Computed values

At the rev-vdW-DF2 level, a bilayer of GaSe-type Ga2SSe (Se-Ga-Ga-S from the bottom) on ZrS2 sliding from AbC AccA to AbC BaaB stacking (stacking listed bottom to top, anions in uppercase, layers strained to a common in-plane lattice constant) (remark: not checked against measurements; sensitive to the choice of valence shells) shows an interlayer binding energy (in AbC AccA stacking) of 17.90 meV/Å², an interlayer sliding barrier for sliding away from AbC AccA stacking of 21.79 meV per unit cell, a ΔE/A for sliding out of AbC AccA stacking of 1.861 meV/Å^2, a sliding barrier out of AbC BaaB stacking of 4.75 meV per unit cell and a maximum interlayer shear stress for sliding out of AbC AccA stacking of 362 MPa. At the HSE06 ΔSCF on r²SCAN+rVV10 geometries level, an O atom (in a molecule with no bond to the surface; bonded to C and Si; one of 3 alike) of intact adsorbed SiPh(OMe)3 on (101) surface of α-cristobalite SiO2 bearing 2.4 trimethylsiloxy and 2.4 OH groups per square nanometer (coverage = 0.61/nm2) (remark: not checked against measurements; one of several forms of this termination) shows a core-level O 1s binding-energy shift (relative to O bonded to C and Si in gaseous SiPh(OMe)3) of -0.37 eV.